Compound  Case  Functional  Remark  Fermi contact coupling of 17O at the atom carrying the most spin, charge state -1 [MHz]
interstitial O near the interface of Hf0.5Zr0.5O2/SiO2 on Si(001)  1.5 Å into the amorphous SiO2 from interface 3, the second interface of SiO2 with Hf0.5Zr0.5O2, bonded to 1 O + 1 Si at charge 0, bonded to 2 Si at charge -2  HSE06  one site in one model; this method missed its lab check  -72.9